At the harmonic transition-state theory on r2SCAN+rVV10//rev-vdW-DF2 level, the CHC + O → C2 + OH reaction with all species adsorbed on Mo(111) (remark: the same calculation in rev-vdW-DF2 missed its lab check on barriers) shows a log10(k_f/s⁻¹) at 200 °C, per site at unit coverages of 3.7, a log10(k_f/s⁻¹) at 300 °C, per site at unit coverages of 5.3, a log10(k_f/s⁻¹) at 400 °C, per site at unit coverages of 6.5 and a log10(k_rev/s⁻¹) at 300 °C, per site at unit coverages of 7.4.
At the harmonic transition-state theory on optB88-vdW//rev-vdW-DF2 level, the reaction Ru(cod)(CO)* → Ru(CO)* + cod* on Ru(0001) (cod: 1,5-cyclooctadiene) (remark: the same calculation in rev-vdW-DF2 missed its lab check on barriers; the barrier may be too low, as DFT didn't follow the whole path; DFT didn't follow the whole path) shows a log10(k_1/s⁻¹), forward step, T = 200 °C of -0.2, a log10(k_1/s⁻¹), forward step, T = 300 °C of 2.1, a log10(k_1/s⁻¹), forward step, T = 400 °C of 3.7 and a log10(k_rev/s⁻¹) at 300 °C, per site at unit coverages of 5.3.